LiTi3N4 (Cmmm), spin-orbit: if heavy
functional: r²SCAN
phonon-limited resistivity at 300 K along the most conductive direction (r2SCAN, with any spin-orbit correction): 20.90 μΩ-cm
resistivity anisotropy ρ_max/ρ_min (r2SCAN, with any spin-orbit correction): 1.05
electrical resistivity due to phonon scattering at 77 K in the Ziman approximation, using r2SCAN with any correction for spin-orbit interaction: 1.26 μΩ-cm
temperature coefficient of the phonon-limited resistivity at 300 K: 0.479 % per K
τ_Drude (300 K, r2SCAN, SOC-corrected where applicable): 10.4 fs
plasma frequency (r2SCAN, with any SOC correction): 4.68 eV

trigonal Al2Li6Si (No. 164), spin-orbit: if heavy
functional: r²SCAN
phonon-limited resistivity at 300 K along the most conductive direction (r2SCAN, with any spin-orbit correction): 16.49 μΩ-cm
resistivity anisotropy ρ_max/ρ_min (r2SCAN, with any spin-orbit correction): 3.82
electrical resistivity due to phonon scattering at 77 K in the Ziman approximation, using r2SCAN with any correction for spin-orbit interaction: 2.39 μΩ-cm
temperature coefficient of the phonon-limited resistivity at 300 K (r2SCAN, with any spin-orbit correction): 0.401 % per K
τ_Drude (300 K, r2SCAN, SOC-corrected where applicable): 14.0 fs
plasma frequency (r2SCAN, with any SOC correction): 4.00 eV

Nb2ZnAl5 (P4/mmm), spin-orbit: if heavy
functional: r²SCAN
phonon-limited resistivity at 300 K along the most conductive direction (r2SCAN, with any spin-orbit correction): 26.88 μΩ-cm
resistivity anisotropy ρ_max/ρ_min (r2SCAN, with any spin-orbit correction): 1.56
electrical resistivity due to phonon scattering at 77 K in the Ziman approximation, using r2SCAN with any correction for spin-orbit interaction: 3.02 μΩ-cm
temperature coefficient of the phonon-limited resistivity at 300 K (r2SCAN, with any spin-orbit correction): 0.399 % per K
τ_Drude (300 K, r2SCAN, SOC-corrected where applicable): 24.0 fs
plasma frequency (r2SCAN, with any SOC correction): 2.58 eV

hexagonal B10S2Sc7 (No. 187)
functional: r²SCAN
phonon-limited resistivity at 300 K along the most conductive direction (r2SCAN, with any spin-orbit correction): 12.90 μΩ-cm

orthorhombic B6Ti3V (No. 38), spin-orbit: if heavy
functional: r²SCAN
phonon-limited resistivity at 300 K along the most conductive direction (r2SCAN, with any spin-orbit correction): 10.57 μΩ-cm
resistivity anisotropy ρ_max/ρ_min (r2SCAN, with any spin-orbit correction): 1.98
electrical resistivity due to phonon scattering at 77 K in the Ziman approximation, using r2SCAN with any correction for spin-orbit interaction: 0.53 μΩ-cm
temperature coefficient of the phonon-limited resistivity at 300 K: 0.517 % per K
τ_Drude (300 K, r2SCAN, SOC-corrected where applicable): 25.5 fs
plasma frequency (r2SCAN, with any SOC correction): 3.50 eV

CaCu2Si (P63/mmc), spin-orbit: if heavy
functional: r²SCAN
phonon-limited resistivity at 300 K along the most conductive direction (r2SCAN, with any spin-orbit correction): 9.21 μΩ-cm
resistivity anisotropy ρ_max/ρ_min (r2SCAN, with any spin-orbit correction): 4.21
electrical resistivity due to phonon scattering at 77 K in the Ziman approximation, using r2SCAN with any correction for spin-orbit interaction: 2.01 μΩ-cm
temperature coefficient of the phonon-limited resistivity at 300 K (r2SCAN, with any spin-orbit correction): 0.363 % per K
τ_Drude (300 K, r2SCAN, SOC-corrected where applicable): 13.2 fs
plasma frequency (r2SCAN, with any SOC correction): 5.48 eV

Zr5Al3C (P63/mcm)
functional: r²SCAN
phonon-limited resistivity at 300 K along the most conductive direction (r2SCAN, with any spin-orbit correction): 46.58 μΩ-cm

ZrNbAl6 (P4/mmm), spin-orbit: if heavy
functional: r²SCAN
phonon-limited resistivity at 300 K along the most conductive direction (r2SCAN, with any spin-orbit correction): 16.23 μΩ-cm
resistivity anisotropy ρ_max/ρ_min (r2SCAN, with any spin-orbit correction): 1.36
electrical resistivity due to phonon scattering at 77 K in the Ziman approximation, using r2SCAN with any correction for spin-orbit interaction: 1.59 μΩ-cm
temperature coefficient of the phonon-limited resistivity at 300 K (r2SCAN, with any spin-orbit correction): 0.405 % per K
τ_Drude (300 K, r2SCAN, SOC-corrected where applicable): 31.4 fs
intraband plasma energy at the r2SCAN level: 2.96 eV